Calculated properties

Task: estimate the r2SCAN result for YMg2CBi [P4/mmm].
Answer: electric field gradient (EFG) Vzz at carbon nuclei -2.11 ×10²¹ V/m², C-site field-gradient asymmetry parameter 0.00, electric field gradient (EFG) Vzz at bismuth nuclei 17.6 ×10²¹ V/m², Bi-site field-gradient asymmetry parameter 0.00, Bi quadrupolar coupling magnitude 179 MHz and highest NQR transition frequency for Bi 29.9 MHz

Q: What does HSE06 give for lithium silver bromide (Li3AgBr4) [Pmn21]?
A: The theoretical band-gap energy is 4.69 eV.

Task: estimate the r2SCAN+rVV10 result for C4H4BrCuO4PS [P21/c].
Answer: hole effective mass along the c axis 1.9 m0 and b-axis hole effective mass 8.4 m0

Task: estimate the r2SCAN result for CaAu5Ge2 [Immm].
Answer: nearest-neighbour Au–Ge distance 2.47 Å and nearest-neighbour Ca–Au distance 3.36 Å